Q: What does HSE06 give for F_O–Zn_Sn in rutile SnO2 (space group #136) (charge 0, spin 1/2, about Cs symmetry, nucleus: Sn with 6 O at 2.06 to 2.07 Å, 4.81 Å from the atom with the most spin, mean of 2 alike) (remark: the isotropic part lacks core polarization)?
A: The Fermi contact term of the ¹¹⁹Sn hyperfine interaction is 12.0 MHz and the anisotropic part (A∥ − a)/2 of the ¹¹⁹Sn hyperfine interaction is -0.81 MHz.